1L-SnS2 on a Ru (0001) electrode; r2SCAN+rVV10 with HSE06 band edges (remark: the sheet didn't stay whole; this method failed a lab check: a barrier's change between two contacts, against spectra); n-SBH 0.891 eV; p-SBH 1.573 eV
La0.9Ti0.1O1.55–GaP interface; r2SCAN with hybrid band edges (remark: a learned potential made the glass; this method failed its lab check); conduction band offset (La0.9Ti0.1O1.55 minus GaP) 1.304 eV; valence band offset (barrier for holes from GaP into La0.9Ti0.1O1.55) 1.574 eV
Pmc21 AlGaN2(100) [wurtzite (11-20)] on I41/a CaWO4(001); r2SCAN+rVV10 with HSE06 band edges; band offset VBM(AlGaN2) − VBM(CaWO4) 1.74 eV; band offset CBM(AlGaN2) − CBM(CaWO4) 0.54 eV
Nb/CdS (000-1) interface; r2SCAN with HSE06 band edges (remark: this method failed a lab check: a barrier's change between two contacts on one III–V crystal; this method failed a lab check: a barrier's change between two nitrides or other such compounds on Si or Ge); n-SBH 0.22 eV; p-SBH 1.95 eV